{"formula": "gaseous SeOCl2⁺", "case": "doublet, cation of: dichlorooxoselenium", "xc": "ωB97X-D3(BJ)", "interatomic distance d(Se-O) [Å]": 1.682, "distance between the central Se atom and a coordinating Cl atom [Å]": 2.084, "Cl–Se–Cl angle [°]": 102, "θ(Cl–Se–O) [°]": 104}
{"formula": "gaseous Se(OH)⁻", "case": "singlet, anion of: hydroxoselenium", "xc": "ωB97X-D3(BJ)", "interatomic distance d(Se-O) [Å]": 1.898}
{"formula": "gaseous SeOF3", "case": "name: trifluorooxoselenium", "xc": "ωB97X-D3(BJ)", "interatomic distance d(Se-O) [Å]": 1.576, "center-to-ligand d_min(Se–F) [Å]": 1.699, "center-to-ligand d_max(Se–F) [Å]": 1.785, "smallest ∠(F–Se–F) [°]": 89, "θ_max(F–Se–F) [°]": 146, "minimum bond angle θ(F–Se–O) [°]": 106}
{"formula": "gaseous SeOCl2⁻", "case": "doublet, anion of: dichlorooxoselenium", "xc": "ωB97X-D3(BJ)", "interatomic distance d(Se-O) [Å]": 1.620, "distance between the central Se atom and a coordinating Cl atom [Å]": 2.459, "Cl–Se–Cl angle [°]": 164, "θ(Cl–Se–O) [°]": 98}